Computed values

At the r2SCAN level, Zr6MoTe2 (P-62m) shows a size of the spin moment per molybdenum atom with spin-orbit interaction included of 0.23 μB and a total spin magnetic moment with spin-orbit coupling of 1.07 μB per formula unit.

At the r2SCAN+rVV10 level, VWSb (I4/mmm, #139) shows a size of the spin moment per vanadium atom with spin-orbit interaction included of 0.60 μB.

According to r2SCAN, MoNi3Pt4 (I4/mmm, #139) has a size of the spin moment per platinum atom with spin-orbit interaction included of 0.13 μB.

According to r2SCAN+rVV10, YPu3Te4 (Cmmm, #65) has a size of the spin moment per plutonium atom with spin-orbit interaction included of 5.11 μB and a total spin magnetic moment with spin-orbit coupling of 5.69 μB per formula unit.

At the r2SCAN level, NpNiAsN (P4/nmm, #129) shows a size of the spin moment per neptunium atom with spin-orbit interaction included of 2.40 μB and a size of the spin moment per nitrogen atom with spin-orbit interaction included of 0.21 μB.

At the r2SCAN+U level, CsPuVCl6 (P312) shows a size of the spin moment per plutonium atom with spin-orbit interaction included of 4.56 μB and a size of the spin moment per vanadium atom with spin-orbit interaction included of 2.51 μB.

According to r2SCAN+U, VWO4 (Pbcn, #60) has a size of the spin moment per vanadium atom with spin-orbit interaction included of 1.54 μB, a size of the spin moment per tungsten atom with spin-orbit interaction included of 0.50 μB and a total spin magnetic moment with spin-orbit coupling of 2.97 μB per formula unit.

At the r2SCAN+rVV10 level, C8H24FeN2Se10Sn4 (I-4, #82) shows a size of the spin moment per iron atom with spin-orbit interaction included of 3.35 μB and a total spin magnetic moment with spin-orbit coupling of 4.00 μB per formula unit.